{"compound": "TiPt2NiSi4", "space_group": "Pm", "method": "SCAN", "computed band gap E_g [eV]": 0.00}